Crystal; Space group; Case; Theory; Result
copper zinc tin sulphide; Pmn21, no. 31; gallium atom occupying a tin lattice site, substituted fraction x = 1/4; DFT (r2SCAN); "lattice constant a 7.537 Å; cell length b 6.592 Å; c lattice constant 6.279 Å; average bond length at the dopant site (4 nearest neighbors) 2.299 Å; relative change in volume per atom -1.652 %"
ZrCl2I2; P2/c; -; r2SCAN+D3(BJ); "lattice constant a 6.439 Å; cell length b 8.898 Å; c lattice constant 6.232 Å"
TaSn3SSe7; Pm, no. 6; bismuth atom occupying a selenium lattice site (site 7 of 7), 7.14% Bi substitution; r2SCAN+D3(BJ); "lattice constant a 6.233 Å; cell length b 3.721 Å; c lattice constant 13.58 Å; average bond length at the dopant site (3 nearest neighbors) 2.993 Å; relative change in volume per atom 2.810 %"
CoAgCu5; P1, no. 1; -; DFT (r2SCAN); "lattice constant a 3.658 Å; cell length b 4.513 Å; c lattice constant 5.794 Å"